Simulation summary

DFT-PBEsol run on ZnInAlO₄ in #74 finished: theoretical largest spacing between adjacent energy levels near the Fermi level = 2.107 eV, theoretical E_LUMO − E_HOMO = 2.107 eV